First-principles data

At the r2SCAN level, PbGe4O9 (space group C2) shows a total magnetic moment per atom of 0.00 Bohr magnetons per atom.
According to r2SCAN, Ca5Ge2Bi (space group I4/mcm) (remark: the magnetic order is undecided) has a total magnetic moment per atom of 0.12 Bohr magnetons per atom.
At the HSE06 level, LaMoN3 (space group C2/c, no. 15) shows a total magnetic moment per atom of 0.00 Bohr magnetons per atom.
At the r2SCAN level, Mn3Fe (space group Immm, no. 71) shows a total magnetic moment per atom of 0.00 Bohr magnetons per atom.
At the r2SCAN level, NaTi2N3 (space group I4/mmm) shows a total magnetic moment per atom of 0.00 Bohr magnetons per atom.
At the r2SCAN level, Zn2SnSiP4 (space group I-4) shows a total magnetic moment per atom of 0.00 Bohr magnetons per atom.
According to r2SCAN+U, Li2Co(CO3)2 (space group P2_1/c, no. 14) has a total magnetic moment per atom of 0.00 Bohr magnetons per atom.
According to r2SCAN, Ca6AuGa (space group P21/m) has a total magnetic moment per atom of 0.08 Bohr magnetons per atom.
At the r2SCAN level, La3NiSi3 (space group Imm2, no. 44) (remark: the magnetic order is undecided) shows a total magnetic moment per atom of 0.08 Bohr magnetons per atom.
According to HSE06, keutschite (AgCu2AsS4) has a total magnetic moment per atom of 0.00 Bohr magnetons per atom.
At the r2SCAN level, Zr3C2H (space group P-3m1, no. 164) (remark: the magnetic order is undecided) shows a total magnetic moment per atom of 0.10 Bohr magnetons per atom.
According to r2SCAN, Hf2GaN (space group P6_3/mmc, no. 194) has a total magnetic moment per atom of 0.00 Bohr magnetons per atom.